Formula & Space group & Case & Theory & Remark & Result \\
\hline
Si(111), with one H on each top Si atom, after adsorbing 6.9 H per nm² & - & reaction 1/2 H2(g) → H(surface), 1.15 nm² cell & HSE06//r2SCAN+rVV10 & r2SCAN+rVV10 missed its lab check on metals; a rebuilt layer, which a real surface needn't reach & ΔEr averaged over coverage from 0 to this value 0.14 eV; incremental reaction energy, averaged from 5.2 per nm² up to this coverage 0.25 eV \\
w-ZnO:Mg with Mg at 66.7% of cation sites & - & (0001) film at +2% biaxial strain, one quasi-random Mg32Zn16O48 cell & r2SCAN+rVV10 & not checked against measurements & low-frequency dielectric constant for E ⊥ c, clamped cell 6.29; static dielectric constant along c at fixed strain 8.44 \\
the aqueous cleavage of the Si-O bond of Si(OSiH3)F2-OSiH3 (a cluster model of SiO2) by water (helped by HF) & - & 3 further explicit waters, etchant at 1 mol/L, associative path & LC-ωPBE-D3(BJ)/SMD//B3LYP-D4 & this method missed its lab check; in ωB97M-V/SMD it lies below a neighboring minimum, so is no barrier from that side & ΔG(separated reactants → H-transfer TS3) at 25 °C 57.6 kJ mol⁻¹ \\
the gas-phase dissociative electron attachment e⁻ + BMeI → BI + CH3⁻ & - & - & B2GP-PLYP-D3(BJ)//ωB97X-D3(BJ) & not checked against measurements & thermodynamic energy threshold E_thr at 0 K 3.11 eV \\
gaseous CoOBr2⁻ & - & quintet, anion of: dibromooxocobalt & ωB97X-D3(BJ) & - & harmonic wavenumber of normal mode 1 of 6 in order of increasing frequency 68 1/cm; harmonic wavenumber of normal mode 2 of 6 in order of increasing frequency 126 1/cm; harmonic wavenumber of normal mode 3 of 6 in order of increasing frequency 144 1/cm; harmonic wavenumber of normal mode 4 of 6 in order of increasing frequency 220 1/cm; harmonic wavenumber of normal mode 5 of 6 in order of increasing frequency 278 1/cm; harmonic wavenumber of normal mode 6 of 6 in order of increasing frequency 896 1/cm \\
tetragonal rutile SnO2 & - & substitutional Ag impurity at the Sn site (Ag_{Sn}), in its lowest form at each charge & r2SCAN meta-GGA & the supercell may bias an open shell's anisotropy; not checked against measurements & lowest diagonal component of the elastic dipole tensor in its principal axes, for charge state -1 and a Fermi level at the valence band edge (positive if it swells the crystal) 4.0 eV; P2 (principal elastic dipole components ordered P1 ≤ P2 ≤ P3, positive = expansive), q = -1, EF = E_VBM 6.0 eV; elastic dipole tensor, max. principal value (q = -1, EF at VBM, > 0 for expansion) 6.2 eV \\
NiSi(010) without adsorbates, in the Pnma convention that takes b as the shortest axis & - & reaction BuSH → C4H9S* + H* (by C-H scission; BuSH = butanethiol), 1.13 nm² cell & optB88-vdW//r2SCAN+rVV10 & r2SCAN+rVV10 missed its lab check on barriers; the slab has a lower form & energy barrier with respect to the adsorbed state 1.19 eV; apparent activation energy relative to the separated reactants -0.02 eV \\
GaN & P63mc & wurtzite structure, in biaxial tension in (11-20), equal strains in the plane, free along its normal & r2SCAN meta-GGA & - & εzz at εxx = εyy = 12% -3.9 % \\
oxidation of the Ge–Ge bond in the germanium cluster model GeH(GeH3)(OH)–GeH3 by peracetic acid in aqueous solution & - & 3 further explicit waters, etchant at 1 mol/L, multistep oxidation & LC-ωPBE-D3(BJ)/SMD//B3LYP-D4 & this method missed its lab check; in ωB97M-V/SMD it lies below a neighboring minimum, so is no barrier from that side & relative Gibbs energy of TS2 (2 H transfers, 25 °C, separated reactants = 0) 75.6 kJ mol⁻¹ \\
Cl at an Al site of the [$\bar{1}$11] Σ7 (321) symmetric tilt grain boundary in RuAl with the CsCl structure & - & 1 solute atom per 1.00 nm² & DFT (PBEsol) & not checked against measurements & energy change on moving the solute from a substitutional site in bulk RuAl to the most stable segregation site -0.91 eV \\
AlNi & Pm-3m & S bound to the Ni vacancy, S next to 8 Al and 6 Ni & PBEsol on rescaled r2SCAN geometries & not checked against measurements & Eb of interstitial S to the vacancy (no ZPE, Eb > 0 for attraction) 2.65 eV; energy released when the vacancy captures an interstitial S atom (positive if exothermic, with r²SCAN zero-point correction) 2.69 eV \\
AlN in the flat-layer P6_3/mmc-type hexagonal structure (planarity imposed), 33.3% of cation sites occupied by Sc & - & clamped to the wurtzite phase's (0001) plane at +1% biaxial strain, one quasi-random Al32Sc16N48 cell & r2SCAN+rVV10 & - & mean Bader charge on Al atoms 2.52 e; mean Bader charge on Sc atoms 1.86 e; mean Bader charge on N atoms -2.30 e \\
ReO3Cl⁻(g) → ReO2Cl⁻(g) + O(g) & - & - & ωB97M-V//ωB97X-D3(BJ) & not checked against measurements; unsure, as CCSD(T) disagrees & dissociation energy D_0 5.22 eV \\
LaCu2 & P6/mmm & - & r2SCAN + Boltzmann transport with electron-phonon scattering & this method missed its lab check & electrical resistivity due to phonon scattering at 295 K, current along a 16.4 μΩ-cm; ρc(295 K), phonon-limited 27.7 μΩ-cm; phonon-limited ρ (295 K, from direction-averaged σ) 19.0 μΩ-cm; electron mean free path at 295 K, ρλ/ρph 5.91 nm \\
Hf0.5Zr0.5O2:Ce (Pca2₁, Ce on 6.25% of cation sites) & - & (111) film at +1% biaxial strain, one quasi-random Hf15Zr15Ce2O64 cell, single domain, axis 1 the long one and 3 along the polarization as counted from fluorite & r2SCAN+rVV10 & not checked against measurements & piezoelectric strain coefficient d33,f of a clamped thin film, normal to the film plane -2.22 pm/V \\
cristobalite-like GeSe2 & I-42d & Mo on Ge's site, in the growth that favours it most, with chemical potentials relative to the elements of -1.42 eV for Mo and -0.06 eV for Ge & r2SCAN+rVV10 with HSE06 band edges & an unsure finite-size correction; not checked against measurements & charge-state -4 formation energy (EF at the VB maximum) 10.70 eV \\
elementary step H2O* → OH* + H* on CH2CHCH2-covered Mo(110) with 2.7 preadsorbed CH2CHCH2 per nm² & - & 1.12 nm² cell & harmonic transition-state theory on r2SCAN+rVV10//rev-vdW-DF2 & the same calculation in rev-vdW-DF2 missed its lab check on clean surfaces' barriers & base-10 logarithm of the forward reaction rate constant in s⁻¹ at 200 °C 10.1; base-10 logarithm of the forward reaction rate constant in s⁻¹ at 300 °C 10.5; base-10 logarithm of the forward reaction rate constant in s⁻¹ at 400 °C 10.8; log10 of the reverse rate constant in s⁻¹ at 300 °C, per site at unit coverages -2.9 \\
gaseous Mn(CO)5 & - & name: pentacarbonylmanganese & ωB97X-D3(BJ) & - & Mn Hirshfeld charge -0.04 e; algebraically smallest Hirshfeld charge of an individual carbon monoxide ligand -0.03 e; max. signed Hirshfeld charge on one CO ligand 0.02 e; Hirshfeld ρs(Mn) 0.60; Hirshfeld spin population per carbonyl ligand (minimum value) 0.00; maximum Hirshfeld spin on an individual carbonyl ligand 0.10 \\
the gas-phase dissociative electron attachment e⁻ + SiCpCl2 → SiCl2⁻ + Cp & - & - & PBE0-D3(BJ)//ωB97X-D3(BJ) & not checked against measurements & thermodynamic energy threshold E_thr at 0 K 0.11 eV \\
gas-phase reaction Zn(NEtMe)2 → Zn(NHMe)(NEtMe) + C2H4 & - & - & PBE0-D3(BJ) & not checked against measurements & single-step enthalpy barrier at 298 K 257.0 kJ mol⁻¹; entropy of activation at 298 K and 1 bar (one step) 3 J/(mol K) \\
fluorinated (001)-oriented m-HfO2 slab with 7.6 bridge-bonded F atoms per nm² & - & Cl atom (bonded to Mo, and to Hf of the surface) of intact adsorbed MoO2Cl2, coverage 0.95 per nm² & HSE06 ΔSCF on r2SCAN+rVV10 geometries & its lab check passed, but had no case like this; one of several forms of this termination; the surface is metastable, as it has a lower form; partly dissociated, with a bond stretched by over 18% & Cl 2p3/2 core-level binding energy (CLBE, from the surface's pre-adsorption vacuum level, aligned to one measured peak) 204.51 eV \\
polar orthorhombic (Pca2_1) ZrO2, La on 6.25% of cation sites, Ge on 3.12% of cation sites, compensating O vacancies on 1.56% of O sites & - & stress-free, one quasi-random Zr29La2GeO63 cell, single domain, axis 1 the long one and 3 along the polarization as counted from fluorite & HSE06 hybrid DFT & not checked against measurements; the polar phase is strongly distorted & clamped-film piezoelectric coefficient d33,f along c -3.31 pm/V \\
amorphous Al2O3 surface at a coverage of 7.2 OH per nm² & - & Cl atom (bonded to Si; Cl-Si 2.21 Å; one of 2 alike) of intact adsorbed Si2Cl6, coverage 0.90 per nm² & HSE06 ΔSCF on r2SCAN+rVV10 geometries & not checked against measurements; one small patch, and a learned potential made the glass; the surface is metastable, as it has a lower form; a bond of the surface opens & Cl 2p3/2 binding energy shift relative to Cl bonded to Si in gas-phase Si2Cl6 -2.66 eV \\
an O vacancy with added F near the interface of amorphous Al2O3 on bixbyite In2O3(001) & - & 0.1 Å into the amorphous Al2O3 from interface 1 & r2SCAN meta-GGA & one site in one model; includes a wider rearrangement of the stack; not checked against measurements & energy gain on capture of a free F atom (positive if bound) without change of the charge state +1 5.76 eV \\
HF-mediated Mo–O bond scission in the MoO3 model cluster MoO2(OH)-OMoO2OH in water & - & 3 further explicit waters, etchant at 1 mol/L, a path on which the metal first binds the new group & ωB97M-V/SMD//B3LYP-D4 & this method missed its lab check; includes the metal's uptake of water; the metal may hold too few waters; forms with a further bridge, which can be much lower, were left out & Gibbs free energy of the reactant complex relative to the separated reactants at 25 °C 24.1 kJ mol⁻¹; Gibbs energy of activation for TS1 measured from the separated reactants (Mo-F formation and H transfer, 25 °C) 31.0 kJ mol⁻¹; G(intermediate) − G(separated reactants) at 25 °C (bond intact, new non-aqua ligand on the metal) -25.1 kJ mol⁻¹; G(TS2) − G(separated reactants) for the Mo–O bond-breaking step at 25 °C 41.9 kJ mol⁻¹; Gibbs free energy of the product complex relative to the separated reactants at 25 °C 25.4 kJ mol⁻¹ \\
AlPt & P213 & - & r2SCAN meta-GGA & not checked against measurements & ballistic conductance per cross-sectional area of the bulk crystal for [110] transport at 300 K 0.196 ×10¹⁵ S/m² \\
stepped Rh(100) surface with a single Cu adatom at a close-packed step & - & - & RPBE & the same calculation in r2SCAN+rVV10 missed its lab check on metal adatoms & adsorption energy at the step foot, relative to the free atom (negative = bound) -3.259 eV \\
Cu4Zr3Ge2 & P-62m & - & r2SCAN meta-GGA & - & a-axis length 6.406 Å; cell parameter along the c axis 4.005 Å \\
N on O's site in amorphous In-Ga-Zn oxide (In:Ga:Zn = 1:2:1) & - & at an O site originally bonded to Ga at 1.82 Å, Ga at 1.87 Å, In at 2.08 Å, Fermi level at the conduction band minimum, against ½N2 and ½O2 & DD-PBE0 & a learned potential made the glass; not checked against measurements, and a related check on crystals missed; a single hole may be bound too weakly; one site in one model & formation energy at charge 0 4.62 eV \\
MoOF3···SiF(OSiH3)3 product complex formed from MoOF4 and Si(OSiH3)3 in the gas phase & - & doublet; second reactant: a molecular model of an E′ centre, which is a threefold Si with an unpaired electron; surface modeled: silica & ωB97X-D3(BJ) & - & Mo-F internuclear distance for the bond broken in going from reactants to products 3.66 Å; Mayer bond order (MBO) of the Mo–F bond cleaved during the reaction 0.00; r_Si–F (bond formed during the reaction) 1.58 Å; MBO of the Si–F bond that forms in the reaction 1.24 \\
surface reaction CH3C(C)C(C)CH3_ads → CH3C(C)C(C)CH2_ads + H_ads on single-crystal Ru(10-11) & - & - & harmonic transition-state theory on r2SCAN+rVV10//rev-vdW-DF2 & the same calculation in rev-vdW-DF2 missed its lab check on barriers & base-10 logarithm of the forward reaction rate constant in s⁻¹ at 200 °C 4.7; base-10 logarithm of the forward reaction rate constant in s⁻¹ at 300 °C 6.0; base-10 logarithm of the forward reaction rate constant in s⁻¹ at 400 °C 7.0; log10 of the reverse rate constant in s⁻¹ at 300 °C, per site at unit coverages 5.5 \\
Cu & Fm-3m & (111) cleavage through a layer of substitutional Y on Cu sites, 4.52 Y per nm² or 1 per 4 primitive cells of the plane, neutral cell, cut between atomic planes 2.06 Å apart & r2SCAN meta-GGA & not checked against measurements & change in rigid work of separation per Y atom relative to the pure crystal -1.44 eV; σ_max of the rigid traction–separation curve 10.5 GPa; relative shift of the maximum traction from the pure-crystal value -52.7 % \\